Computed values

## InGaZnO4 (amorphous, quench rate = 270 K/ps), O atom (bonded to 1 In, 1 Ga and 1 Zn at 1.80 to 2.07 Å), defect-free, melt-quenched sample 7
r²SCAN with semicore states results
remark: such values missed their lab check; a learned potential made the glass
NQCC C_Q for ¹⁷O: 4.93 MHz